Computed values

## β-Si$_3$N$_4$ (0001) slab with 6.0 surface NH$_2$ and 6.0 surface NH per square nanometer, etch step (*N)2(*NH)SiF + HCl(g) → (*N)(*NH)SiClF + *NH (HCl breaking the Si-N back bond (to *N)), 1.50 nm² cell
RPBE//r2SCAN+rVV10 results
remark: r2SCAN+rVV10 missed its lab check on barriers; a higher saddle may lie on the way; the saddle covers only a later part of the step; the saddle covers only part of the step
reverse barrier: 0.20 eV

## GaN(0001) with Cl at three quarters of a monolayer relative to the top Ga layer, etch step *GaCl2 + HCl(g) → *GaCl2-Cl + H (on 1 N), where Cl is shared with Ga and Ga (HCl splitting its H-Cl bond), 1.05 nm² cell
r2SCAN+rVV10 results
remark: not checked against measurements; a higher saddle may lie on the way; a lower path may exist; the polar slab has an unscreened field; the saddle covers only a later part of the step; the saddle covers only part of the step
reverse barrier: 1.05 eV

## Si0.5Ge0.5(100)-(2×1), with one Cl on each dimer atom, etch step (*Ge)GeCl3 → *GeCl + GeCl2(g) (GeCl2 leaving; once the site has reacted with 2 HCl), at the Ge that starts bonded to Cl at 2.15, Cl at 2.15, Cl at 2.16 and Ge at 2.49 Å, whose 2.15 Å bond breaks, whose 2.49 Å bond breaks, 1.22 nm² cell
RPBE//r2SCAN+rVV10 results
remark: r2SCAN+rVV10 missed its lab check on barriers; includes the strain of a crowded layer; may include the relief of strain in an etched pit; one random arrangement of the alloy
backward activation energy E$_a$,b (adsorbed products as reference): 1.41 eV

## SiO$_2$ on a Si(001) substrate, Si dangling bond (backed by three Si, a centre of the Pb family) near the interface, 0.9 Å into the Si from interface 1, total charge 0, reaction: Si-H + H2O → Si-OH + H2
HISS results
remark: one path at one site in one model; not checked against measurements
reverse barrier: 2.14 eV

## (101) face of α-cristobalite (SiO$_2$) bearing 4.9 single silanols (≡Si–OH) per square nanometre, reaction O-H* + ZrCp(NMe2)3 → O-Zr(NMe2)3* + CpH (first ligand exchange), 1.63 nm² cell
r2SCAN+rVV10 results
remark: this method missed its lab check on barriers; a barrierless path may exist; a higher saddle may lie on the way; other bonds change too
reverse energy barrier from the product state before desorption: 1.22 eV